Simulation summary

Compound & Symmetry & Case & Functional & Remark & Result \\
\hline
Ca$_6$AlGaO$_2$ & Fm-3m, cubic & - & PET-OMat-S (machine-learned potential) & - & lowest optical-branch frequency at the BZ center (negative for an imaginary mode) 39.68 cm-1 \\
PbGe$_2$Br$_6$ & C2/m, monoclinic & - & PBEsol & doubtful: it relaxed to a cell whose proportions differ from the given one's by over 8% & volume 42.2 Å³ per atom \\
Cu$_2$CdGeTe$_4$ & I-4, tetragonal & - & MACE-MPA-0+D3(BJ) (machine-learned potential) & - & bulk modulus B$_0$ 48 GPa \\
Ge$_3$Cl$_2$Br$_4$ & P-3m1, trigonal & - & HSE12s & - & onset of the high-absorption region (α ≥ 10/μm) 3.889 eV; optical reflectance for 589 nm light 18.32 %; refractive index n (λ = 589 nm) 2.497; extinction coefficient at 589 nm 0.000; refractive index n (λ = 193 nm) 2.156; extinction coefficient at 193 nm 2.165 \\
Os2B3 & P63/mmc & - & MS-B86bl & - & near-Fermi-level density of states (DOS, window half-width ≈ 0.2 eV) 0.183 states/eV per atom \\
Hf$_6$CoSe$_2$ & P-62m, hexagonal & +0.8% strain applied along the [1-100] axis & r2SCAN & - & average strain perpendicular to the loading direction -0.230 % \\
TiAg$_6$Al$_5$ & Cmmm, orthorhombic & - & r2SCAN & - & ρ 6.982 g/cc; mean NN distance 2.789 Å; cell parameter a 4.069 Å; b-axis lattice constant 12.27 Å; cell parameter along the c axis 7.906 Å; average distance from the Ag site to the atoms in its nearest-neighbour shell 2.917 Å \\
Mn$_2$Ir$_3$Zn & P4/mmm, tetragonal & - & PBEsol & not the ground state & net magnetization 0.26 μB per atom \\
C5H10N2Te2 & C2/c & at 4 GPa & r2SCANh & - & calculated direct gap E$_g$,dir 2.022 eV \\
C8H6BrN3O2 & P-1 & +1.2% biaxial strain in the (001) plane & r2SCAN+D3(BJ) & - & hole conductivity effective mass (directional harmonic mean) 2.436 m_e; strain energy E$_s$ 0.236 meV per atom; mean in-plane stress σ$_∥$ (positive = tensile) 0.322 GPa \\
Co2NiAl5 & R-3m & - & r2SCAN & - & near-Fermi-level density of states (DOS, window half-width ≈ 0.2 eV) 0.676 states/eV per atom; DOS spin polarization near E$_F$ -56.35 %; maximum spin magnetic moment on a single atom 1.640 μB \\
L10 iron palladium & - & - & EAM (force field) & - & lowest optical-branch frequency at the BZ center (negative for an imaginary mode) 170.3 cm-1 \\
Hf$_3$Zr$_3$RuBi$_2$ & P-62m, hexagonal & - & LDA & - & calculated band-gap energy 0.00 eV \\
In3NP2 & P3m1 & +1.6% biaxial strain in the (0001) plane, other dimensions held & PBEsol & - & strain energy E$_s$ 5.476 meV per atom; mean in-plane stress σ$_∥$ (positive = tensile) 2.556 GPa \\
TiReFe4 & F-43m & - & PET-OMat-S (machine-learned potential) & - & Hill-averaged shear modulus G$_H$ 84.35 GPa; VRH-averaged elastic modulus E 217.2 GPa; second-order elastic constant C$_{11}$ 262.7 GPa; second-order elastic constant C$_{12}$ 123.9 GPa; second-order elastic constant C$_{44}$ 96.11 GPa; ν (Hill average) 0.287 \\
Ce2Pt4ZnPb3 & P-4m2 & - & PET-OMat-S (machine-learned potential) & - & heat of formation -0.44 eV/atom \\
AuHg$_2$GaS$_4$ & I-42m, tetragonal & - & N12-SX & - & calculated band-gap energy 0.46 eV \\
Sc$_2$TaCo & Imm2, orthorhombic & under biaxial strain of +1% in the (010) plane & r2SCAN & - & near-Fermi-level density of states (DOS, window half-width ≈ 0.2 eV) 0.712 states/eV per atom; average electron speed at the Fermi level 3.086 10⁵ m/s; strain energy E$_s$ 2.592 meV per atom; mean in-plane stress σ$_∥$ (positive = tensile) 2.293 GPa \\
Au$_3$BiTe$_4$ & I4/mmm, tetragonal & - & TM & doubtful: it includes the strain energy of another functional's geometry & heat of formation 0.05 eV/atom \\
InGaAlN$_3$ & P-4m2, tetragonal & Pmm2-type order, 40% pairs of dissimilar atoms & r2SCAN & - & ρ 5.687 g/cc; mean NN distance 1.970 Å \\
Ti$_2$Nb$_2$WRu$_3$ & P4mm, tetragonal & P4mm-type order, 17% pairs of dissimilar atoms & HSE12s & - & calculated band-gap energy 0.00 eV \\
LiTiPb$_2$O$_6$ & I4/m, tetragonal & - & PBEsol & - & volume 11.7 Å³ per atom \\
CsCl-type AgLa & - & - & r2SCAN+SOC & - & average electron speed at the Fermi level 5.331 10⁵ m/s \\
NaC$_9$H$_7$O$_7$ & P-1, triclinic & -1% strain applied along the [001] axis & HSE06 & - & calculated band-gap energy 4.37 eV \\
Ta3NbC4 & Fmm2 & - & r2SCAN & - & ρ 12.31 g/cc; mean NN distance 2.265 Å; cell parameter a 5.724 Å; b-axis lattice constant 6.099 Å; cell parameter along the c axis 10.56 Å; mean Ta-site bond distance (CN = 6) 2.267 Å \\
Au$_3$TeF$_8$ & C222, orthorhombic & - & PBEsol & - & heat of formation -1.00 eV/atom \\
SrCoPdO$_6$ & P-31c, trigonal & - & r2SCAN & - & heat of formation -1.20 eV/atom \\
In2TiFCl4 & P4/mmm & - & SevenNet-l3i5 (machine-learned potential) & - & volume 27.8 Å³ per atom \\
ReCo$_3$ & P6$_3$/mmc, hexagonal & - & MS1 & - & DOS spin polarization near E$_F$ 56.46 %; maximum spin magnetic moment on a single atom 0.912 μB \\
Sr$_3$NiO$_4$ & Pm-3m, cubic & using the Sr$_3$PbO$_4$ cell parameters & HSE06 & - & average electron effective mass 0.26 m_e \\
Mg$_2$AlSi$_2$ & Immm, orthorhombic & - & r2SCAN+D3(BJ) & - & volume 17.6 Å³ per atom \\
C14 TaCo$_2$ & P6$_3$/mmc, hexagonal & under biaxial strain of +0.5% in the (0001) plane & r2SCAN & - & near-Fermi-level density of states (DOS, window half-width ≈ 0.4 eV) 1.347 states/eV per atom; strain energy E$_s$ 0.998 meV per atom; mean in-plane stress σ$_∥$ (positive = tensile) 2.533 GPa \\